Calculated properties

With PET-OMAD-S (machine-learned potential), we obtain for tetragonal Cu2 Mg3 Rh1 (P4/mmm) a bulk elastic modulus of 83 GPa.
With r2SCAN, we obtain for HfTaSi (Ima2) (on the lattice of HfZrSi) (remark: without LO-TO splitting) a highest optical phonon frequency at Γ of 335 cm⁻¹.